Simulation summary

[SG4] MgIn9Ga2 (P4/mmm, tetragonal): D(E) averaged from about 0.4 eV below to about 0.4 eV above EF = 0.445 states/eV per atom
[r²SCAN] Y6SiS5 (C2/m), Se substituting for S (site 2 of 3), 20% Se: D(E) averaged from about 0.4 eV below to about 0.4 eV above EF = 0.365 states/eV per atom
[r²SCAN+D3(BJ)-ATM+SOC] HfNb3V2N6 (P3m1, trigonal): D(E) averaged from about 0.4 eV below to about 0.4 eV above EF = 0.304 states/eV per atom
[GGA-PBEsol] TaNb2Mo2Si10 (Fmmm): D(E) averaged from about 0.4 eV below to about 0.4 eV above EF = 0.282 states/eV per atom
[GGA-PBEsol] LaYSeS (R3m, rhombohedral): D(E) averaged from about 0.4 eV below to about 0.4 eV above EF = 0.460 states/eV per atom
[r²SCAN] CaAu6Zn6 (C2/m), neutral Zn vacancy (site 2 of 2), 26-atom cell: D(E) averaged from about 0.4 eV below to about 0.4 eV above EF = 0.290 states/eV per atom
[DFT-LDA] D03 triiron silicide, Mn on the Si site, 1 in 8: D(E) averaged from about 0.4 eV below to about 0.4 eV above EF = 1.110 states/eV per atom, spin polarization near EF = 32.55 %, total spin moment per cell = 35.33 μB, maximum site-projected spin moment = 2.327 μB
[HSE] HfTiNi4 (F-43m, cubic), Co on the Ni site, 1 in 16: D(E) averaged from about 0.4 eV below to about 0.4 eV above EF = 0.502 states/eV per atom